When GeSi4H2Cl [C2/m] is calculated with r²SCAN+rVV10, the modulus of rigidity is 19 GPa and the Young's modulus of elasticity is 46 GPa.
We ran r²SCAN+rVV10 on 2H-niobium diselenide [P6_3/mmc] and found that its modulus of rigidity is 25 GPa and its Young's modulus of elasticity is 63 GPa.
When LaNb2Al4 [I4/mmm] is calculated with r²SCAN, the modulus of rigidity is 57 GPa and the Young's modulus of elasticity is 144 GPa.
When NaZr3Nb6N6S6 [P-31m] is calculated with r²SCAN, the modulus of rigidity is 46 GPa and the Young's modulus of elasticity is 116 GPa.
When Ru9Pt8Cu6Au4 [Cm] is calculated with r²SCAN, the modulus of rigidity is 70 GPa and the Young's modulus of elasticity is 192 GPa.
When Ba2Ag(PO4)2 [C2/m] is calculated with r²SCAN, the modulus of rigidity is 24 GPa and the Young's modulus of elasticity is 64 GPa.
When TiNbGe4 [F222] is calculated with r²SCAN+rVV10, the modulus of rigidity is 99 GPa and the Young's modulus of elasticity is 241 GPa.
When La2AlRhO6 [P2_1/c] is calculated with r²SCAN, the modulus of rigidity is 80.9 GPa and the Young's modulus of elasticity is 213 GPa.
When K2Sr14Ge3Te9 [R3] is calculated with r²SCAN+rVV10, the modulus of rigidity is 20 GPa and the Young's modulus of elasticity is 50 GPa.
When Rb7LiHf22Te48 [P1] is calculated with r²SCAN+rVV10, the modulus of rigidity is 17 GPa and the Young's modulus of elasticity is 42 GPa.
When Sc6Ni15Si7 [R-3m] is calculated with r²SCAN, the modulus of rigidity is 75 GPa and the Young's modulus of elasticity is 196 GPa.
We ran r²SCAN+rVV10 on ordered Mg0.5Cd0.5Te [R32] and found that its modulus of rigidity is 7 GPa and its Young's modulus of elasticity is 19 GPa.
When Ti5CN3 [R-3m] is calculated with r²SCAN, the modulus of rigidity is 131 GPa and the Young's modulus of elasticity is 336 GPa.
We ran r²SCAN on Cu13Se2S5 [P2_1] and found that its modulus of rigidity is 20 GPa and its Young's modulus of elasticity is 55 GPa.
When ScPt4Zn3 [P4/mmm] is calculated with r²SCAN, the modulus of rigidity is 65 GPa and the Young's modulus of elasticity is 175 GPa.
When HgMo4S8 [Cmc2_1] is calculated with r²SCAN, the modulus of rigidity is 16 GPa and the Young's modulus of elasticity is 39 GPa.
When Bi4RuNb11O36 [P-1] is calculated with r²SCAN, the modulus of rigidity is 74 GPa and the Young's modulus of elasticity is 179 GPa.
We ran r²SCAN on Sc3Zr4Pd4 [I4/mmm] and found that its modulus of rigidity is 34 GPa and its Young's modulus of elasticity is 93 GPa.
When LiHf3N4 [Pm-3m] is calculated with r²SCAN, the modulus of rigidity is 194 GPa and the Young's modulus of elasticity is 464 GPa.
When Zn3Ga [P63/mmc] is calculated with r²SCAN, the modulus of rigidity is 5 GPa and the Young's modulus of elasticity is 15 GPa.
When MoReSi3 [I4mm] is calculated with r²SCAN, the modulus of rigidity is 57 GPa and the Young's modulus of elasticity is 159 GPa.
We ran r²SCAN+rVV10 on ordered PtTe1.5S0.5 [P6_3mc] and found that its modulus of rigidity is 26 GPa and its Young's modulus of elasticity is 66 GPa.
We ran r²SCAN on Ca2MgHg3O6 [P63/mcm] and found that its modulus of rigidity is 20 GPa and its Young's modulus of elasticity is 56 GPa.
We ran r²SCAN on Sc2ZrGe3 [Cmcm] and found that its modulus of rigidity is 65 GPa and its Young's modulus of elasticity is 163 GPa.